## a (111) superlattice of perovskite SrTiO3 and BaTiO3, 1 and 3 cation planes in turn, stress-free, space group R3m
r2SCAN+rVV10 results
remark: not checked against measurements
mean bond length of Sr: 2.788 Å
shortest bond of Sr: 2.688 Å
effective coordination number of Sr: 11.7
largest displacement of Sr from its ideal site: 0.13 Å
mean bond length of Ba: 2.816 Å
shortest bond of Ba: 2.757 Å

## perovskite-phase SrTiO₃, Cc-symmetry film with +1% equibiaxial strain in the (110) plane
r2SCAN+rVV10 results
remark: not checked against measurements; its symmetry isn't settled
mean bond length of Sr: 2.752 Å
shortest bond of Sr: 2.639 Å
effective coordination number of Sr: 11.6
largest displacement of Sr from its ideal site: 0.08 Å
mean bond length of Ti: 1.952 Å
shortest bond of Ti: 1.879 Å

## SrHfO₃ perovskite with 2 Y on Hf sites and 1 oxygen vacancy per 8 f.u., Pm-symmetry configuration, lowest in energy of those found, stress σ = 0
r2SCAN+rVV10 results
remark: not checked against measurements
mean bond length of Sr: 2.665 Å
shortest bond of Sr: 2.417 Å
effective coordination number of Sr: 7.4
largest displacement of Sr from its ideal site: 0.30 Å
mean bond length of Hf: 2.086 Å
shortest bond of Hf: 2.062 Å

## RP-structured Sr₄Ti₃O₁₀, (001) film at 0% biaxial strain, space group Cmce
r2SCAN+rVV10 results
remark: not checked against measurements; its symmetry isn't settled
mean bond length of Sr: 2.705 Å
shortest bond of Sr: 2.474 Å
effective coordination number of Sr: 10.3
largest displacement of Sr from its ideal site: 0.02 Å
mean bond length of Ti: 1.951 Å
shortest bond of Ti: 1.946 Å

## perovskite (SrTiO₃)_8 cell with 1 H inserted interstitially and Sc occupying 1 of the Ti positions, minimum-energy configuration among those examined, symmetry P1, at zero applied stress
r2SCAN+rVV10 results
remark: not checked against measurements
mean bond length of Sr: 2.730 Å
shortest bond of Sr: 2.530 Å
effective coordination number of Sr: 10.9
largest displacement of Sr from its ideal site: 0.16 Å
mean bond length of Ti: 1.943 Å
shortest bond of Ti: 1.838 Å

## perovskite-phase SrTiO₃, (001)-oriented film, in-plane lattice constants fixed to those of SrVO₃, space group I4cm
r2SCAN+rVV10 results
remark: not checked against measurements
mean bond length of Sr: 2.700 Å
shortest bond of Sr: 2.557 Å
effective coordination number of Sr: 11.0
largest displacement of Sr from its ideal site: 0.07 Å
mean bond length of Ti: 1.932 Å
shortest bond of Ti: 1.879 Å

## perovskite SrTiO3 with 1 Hf for Ti in 4 formula units, (111) film at +2% biaxial strain, space group P1
r2SCAN+rVV10 results
remark: not checked against measurements; for one orientation of the dopants
mean bond length of Sr: 2.760 Å
shortest bond of Sr: 2.568 Å
effective coordination number of Sr: 10.7
largest displacement of Sr from its ideal site: 0.13 Å
mean bond length of Hf: 2.070 Å
shortest bond of Hf: 2.057 Å

## B1-SrO/B1-BaO (110) superlattice, 3 and 1 cation planes in turn, stress-free, space group Pmmm
r2SCAN+rVV10 results
remark: not checked against measurements
mean bond length of Sr: 2.603 Å
shortest bond of Sr: 2.542 Å
effective coordination number of Sr: 6
largest displacement of Sr from its ideal site: 0.05 Å
mean bond length of Ba: 2.674 Å
shortest bond of Ba: 2.624 Å

## Pb-substituted Ruddlesden-Popper Sr₂TiO₄ (1 Pb on Sr sites per 4 f.u.), stress-free, space group Cm
r2SCAN+rVV10 results
remark: not checked against measurements
mean bond length of Sr: 2.663 Å
shortest bond of Sr: 2.459 Å
effective coordination number of Sr: 8.7
largest displacement of Sr from its ideal site: 0.05 Å
mean bond length of Pb: 2.587 Å
shortest bond of Pb: 2.410 Å

## RP-structured Sr₄Ti₃O₁₀, (001) film clamped to the lattice of SrVO3, space group Cmce
r2SCAN+rVV10 results
remark: not checked against measurements
mean bond length of Sr: 2.676 Å
shortest bond of Sr: 2.491 Å
effective coordination number of Sr: 10.1
largest displacement of Sr from its ideal site: 0.04 Å
mean bond length of Ti: 1.936 Å
shortest bond of Ti: 1.912 Å

## SrTiO₃ (perovskite, 8 f.u. cell, 1 Al in place of Ti, 1 F in place of O), minimum-energy configuration among those examined, symmetry P1, at zero applied stress
r2SCAN+rVV10 results
remark: not checked against measurements; its symmetry isn't settled
mean bond length of Sr: 2.738 Å
shortest bond of Sr: 2.624 Å
effective coordination number of Sr: 11.8
largest displacement of Sr from its ideal site: 0.09 Å
mean bond length of Ti: 1.943 Å
shortest bond of Ti: 1.807 Å